Calculated properties

amorphous InGaZnO4 of low density (4.75 g/cm³), O atom (neighbours Zn at 1.96 Å (which has 3 O), Zn at 2.03 Å (4 O), In at 2.18 Å (6 O), In at 2.37 Å (4 O); 3.49 Å from the defect) at an O vacancy (charge +1; the missing O was bonded to 3 In; nearest metals In at 2.0 Å, In at 2.3 Å, In at 2.4 Å, Ga at 3.3 Å and Ga at 3.7 Å) by DFT-r2SCAN (remark: not checked against measurements; a learned potential made the glass; this form is never the stable one in HSE06) -> isotropic ¹⁷O hyperfine coupling -62.4 MHz, principal ¹⁷O hyperfine value (smallest in size) -48.7 MHz, principal ¹⁷O hyperfine value (middle in size) -49.0 MHz, principal ¹⁷O hyperfine value (largest in size) -89.4 MHz